With PET-OMat-S (machine-learned potential), we obtain for the (001) surface of Hf2TiCN2 in I4/mmm (13.7 Å film) a surface formation energy of 0.75 J/m².